[GGA-PBEsol] PdPt2NiGe2 (space group No. 156) (remark: without LO-TO splitting): maximum zone-center phonon frequency (no LO-TO splitting) = 258 cm-1